Simulation summary

With DFT (PBEsol), we obtain for CaSiGe (space group R3m, rhombohedral) a lowest zone-center optical phonon frequency (negative if imaginary) of 150.0 cm-1.